Simulation summary

Within DFT (PBEsol), Sr₂CaSnTeSe₃ (Pm) is found to have a total (electronic + ionic) dielectric constant of 24.
Within DFT (r2SCAN), Os₃As₂ (P-3m1) is found to have an atomic volume of 15 Å^3/atom.
Within DFT (r2SCAN), Ba₂V₂Se₂OF₂ (I4/mmm) (-0.75% uniaxial strain along [100]) (remark: not the ground state; doubtful: two programs disagree under PBEsol) is found to have a total magnetic moment per atom of 0.7 μB/atom.
Within r2SCAN0, ZrMn₂O₆ (P-31m) (remark: not the ground state) is found to have a max. atomic spin moment ms of 2.934 Bohr magnetons.
Ca₄H₆BrCl (C2/m) (+1.5% biaxial strain in the (010) plane) was studied in r2SCAN+D3(BJ), where its lowest optical-branch frequency at the BZ center (negative for an imaginary mode) equals 97.30 cm⁻¹, its average electronic part of the relative permittivity equals 4.267 and its static refractive index n(0) averaged over directions equals 2.066.
Within DFT (r2SCAN), TaRh₂B₄ (Immm) (-0.75% uniaxial strain along [001]) is found to have a unit-cell parameter a of 3.138 Å, a cell parameter along the b axis of 3.283 Å, a lattice parameter c of 12.82 Å, a volumetric mass density of 10.82 g/cm³, a mean nearest-neighbor separation of 2.013 Å and a minimum first-shell coordination distance d_min of B of 1.801 Å.
Within DFT (PBEsol), Pt₃Cu₂ (R-3m) (at 16 GPa) is found to have a lowest optical-branch frequency at the BZ center (negative for an imaginary mode) of 53.34 cm⁻¹.
zincite (ZnO) was studied in PET-OMAD-S (machine-learned potential), where its energy difference ΔE with respect to the zincblende phase equals -5.52 meV/atom.
FeIr5 (Cmmm) (+1.2% uniaxial strain along [100]) was studied in DFT (PBEsol), where its density of states within about 0.4 eV of the Fermi energy equals 1.077 states/eV per atom, its maximum zone-centre vibrational frequency of the computational cell equals 220.4 cm⁻¹, its max. atomic spin moment ms equals 2.132 Bohr magnetons, its strain energy per atom equals 2.384 meV/atom and its axial stress under uniaxial loading (tensile positive) equals 4.750 GPa.
Sr₃PbTe₄ (P4/mmm) was studied in DFT (r2SCAN), where its E_form equals -1.7 eV/atom.
Within SevenNet-l3i5+D3(BJ) (machine-learned potential), GeSbS₃ (R-3) (on the lattice of GeSbSe3) (remark: without LO-TO splitting) is found to have a maximum zone-center phonon frequency (no LO-TO splitting) of 331 cm⁻¹.
Mn2Ga2Ge (P-3m1) was studied in hybrid DFT (HSE06) (remark: doubtful; without LO-TO splitting), where its maximum zone-center phonon frequency (no LO-TO splitting) equals 221 cm⁻¹.
LaBiO₂Te (I4mm) was studied in DFT (LDA), where its atomic volume equals 20 Å^3/atom.
CsAuZnTe2 (Cmme) was studied in rev-vdW-DF2, where its atomic volume equals 35 Å^3/atom.
Cs2CdCl3I (I4mm) (on the lattice of Cs2PbCl3I) was studied in DFT (r2SCAN), where its mean nearest-neighbor separation equals 2.972 Å and its average of the 5 shortest interatomic distances from the Cd site equals 2.770 Å.
Within PBEsol+SOC, rock-salt MgTe (at 2 GPa) is found to have a theoretical band-gap energy of 0.2 eV. In the lab, MgTe (phase not stated) at ambient pressure shows a band gap of 3.49 eV.